DFT results

When WV₆N₇ (No. 148) is calculated with PET-OMat-S (machine-learned potential), the volume is 9 Å^3/atom.